Computed values

When CuInSe2 (I-42d) is measured, the formation enthalpy is -200 kJ/mol. GGA-PBEsol gives CuInSe2 in Ima2 (ordered C2 structure) an energy of formation of -0.4 eV per atom. SCAN predicts that In2B4N5P in P3m1 (remark: doubtful: it includes the strain energy of another functional's geometry) has an energy of formation of -0.2 eV per atom. LAK predicts that cubic Pb2ScNbO6 in Fm-3m has an energy of formation of -2.6 eV per atom. LDA predicts that Zr3Nb3Ir2 in Pmm2 (remark: doubtful: it includes the strain energy of another functional's geometry) has an energy of formation of -0.4 eV per atom. N12 predicts that CsKNa2Zn4P4 in I4mm has an energy of formation of -0.3 eV per atom. SevenNet-l3i5 (machine-learned potential) predicts that MnRhPt6 in I4/mmm has an energy of formation of -0.2 eV per atom. HSE predicts that CaMnCl6 in R-3 has an energy of formation of -1.4 eV per atom. r2SCAN+rVV10 gives BaZn2Si in R3m an energy of formation of -0.2 eV per atom. GGA-PBEsol gives Cd4SSeTe2 in P-4m2 an energy of formation of -0.5 eV per atom. r²SCAN gives Ru2Ni3Ag3 in Pmm2 (remark: doubtful: it includes the strain energy of another functional's geometry) an energy of formation of 0.5 eV per atom. GGA-PBEsol predicts that CaYAu2Ga4 in Amm2 has an energy of formation of -0.7 eV per atom. PET-OMat-S (machine-learned potential) gives Ti8Ir3Ag in P4/mmm an energy of formation of -0.5 eV per atom. rSCAN predicts that Ti2WAl2 in C2/m (remark: doubtful: it includes the strain energy of another functional's geometry) has an energy of formation of -0.3 eV per atom. LDA gives Hf2CoMg in F-43m (remark: doubtful: it includes the strain energy of another functional's geometry) an energy of formation of 0.3 eV per atom. WC gives CdHg3Zn3Se7 in R3m (remark: doubtful: it includes the strain energy of another functional's geometry) an energy of formation of -0.4 eV per atom. r²SCAN gives Ti2Fe3Co2 in Cm (remark: doubtful) an energy of formation of -0.1 eV per atom. MACE-MPA-0 (machine-learned potential) predicts that ReRuFeAl in F-43m has an energy of formation of -0.1 eV per atom. r2SCAN+SOC gives CaAu5Si2 in Immm (remark: doubtful: it includes the strain energy of another functional's geometry) an energy of formation of -0.3 eV per atom. BEEF-vdW gives V5Mn6Si in Cmmm (remark: doubtful: it includes the strain energy of another functional's geometry) an energy of formation of -0.3 eV per atom. rev-vdW-DF2 predicts that HfAuAg4 in F-43m (remark: doubtful: it includes the strain energy of another functional's geometry) has an energy of formation of 0.1 eV per atom. HSE gives WCo4NiSi9 in R3m (remark: doubtful: it includes the strain energy of another functional's geometry) an energy of formation of -0.3 eV per atom. MS2 gives LaMg2Si2 in P-3m1 an energy of formation of -0.3 eV per atom. r2SCAN-L predicts that TaNi6Ge in P4/mmm (remark: doubtful: it includes the strain energy of another functional's geometry) has an energy of formation of -0.3 eV per atom. PET-OMat-S (machine-learned potential) gives MoIrCo6 in P4/mmm an energy of formation of 0.0 eV per atom.